Experimentally, In2O3 (bixbyite, Ia-3) has a band gap of 2.9 eV.
Task: estimate the rSCAN result for indium(III) oxide (Pnma, orthorhombic).
Answer: calculated band gap 0.85 eV

Task: estimate the r2SCAN+D3(BJ) result for antifluorite potassium selenide (Fm-3m, cubic) (with the lattice vectors of K2S).
Answer: lowest optical phonon at the zone centre (negative if imaginary) 145.6 cm⁻¹